Computed values

LDA run on rock-salt ZrN [Fm-3m], (110) surface, 8.0 Å film finished: work function φ = 3.23 eV; vs measured: ZrN (Fm-3m): work function = 3.9 eV
PBE run on ScInYN3 (scandium indium yttrium nitride) [P-3m1] finished: a = 3.346 angstrom, lattice parameter c = 16.19 angstrom
HSE03 run on ReSTe [F-43m], (001) surface, 10.2 Å film finished: work function φ = 4.74 eV
PBE+D3 run on Ca4Sb2Se [P-6m2], Sn atom occupying a Sb lattice site, 12.5% Sn finished: theoretical largest spacing between adjacent energy levels near the Fermi level = 0.237 eV, theoretical energy separation between the highest filled and lowest empty states = 0.211 eV
r2SCAN run on MgRuSn4 [I4/mcm], neutral Ru vacancy, 24-atom cell (remark: doubtful) finished: density of electronic states g(E) within roughly 0.4 eV on either side of the Fermi level = 0.319 states/eV per atom
r2SCAN+D3(BJ)+SOC run on ordered Sn2.5Ge0.5C2 [R3m], (11-20) slab, 7.5 Å film (remark: doubtful: it includes the strain energy of another functional's geometry) finished: specific surface energy = 1.32 J m⁻²
PBEsol run on As2Te3, sheet finished: mean NN distance = 2.598 angstrom, vertical height h between the lowest and highest atoms = 3.227 angstrom, a = 4.254 angstrom, unit-cell parameter b = 12.94 angstrom, avg. distance from Te to its 2 NNs = 2.660 angstrom
PBE run on Ti-Nb compound Ti2Nb5 [C2/m], (110) slab, 13.5 Å film finished: mean NN distance = 2.720 angstrom, z_max − z_min of the slab's atomic positions = 12.37 angstrom, shortest interatomic distance d_min = 2.645 angstrom
LDA run on orthorhombic zinc germanium nitride [Pna21], (100) slab, 5.4 Å film finished: ionization potential = 5.92 eV
rev-vdW-DF2 run on 1T-vanadium disulfide [P-3m1] finished: ΔEf = -1.05 eV atom⁻¹
WC run on W2MoS6 (tungsten molybdenum sulfide) [Cm], free-standing 2D crystal, 3 layers (remark: doubtful) finished: ionization potential = 5.16 eV
EAM (force field) run on Al-Cu compound AlCu [R-3m], (10-10) slab, 5.6 Å film finished: specific surface energy = 1.46 J m⁻²
LAK run on scandium oxysulfide (Sc2O2S) [P63/mmc] finished: theoretical largest spacing between adjacent energy levels near the Fermi level = 2.678 eV, theoretical energy separation between the highest filled and lowest empty states = 2.678 eV
PBE run on Fe-Co compound Fe4Co, (100) slab, about 11 Å thick ({211} on the underlying cubic axes), with Ru for the outermost Fe finished: density of electronic states g(E) within roughly 0.2 eV on either side of the Fermi level = 1.176 states/eV per atom, spin polarization near the Fermi level = 2.45 %, largest local spin magnetic moment μ_spin = 2.527 Bohr magnetons
HSE06 run on MgCdZnO3 (magnesium cadmium zinc oxide) [Cm] finished: theoretical electronic band gap = 2.54 eV
r2SCAN run on Hf8C3N5 [P-1] finished: density of electronic states g(E) within roughly 0.4 eV on either side of the Fermi level = 0.253 states/eV per atom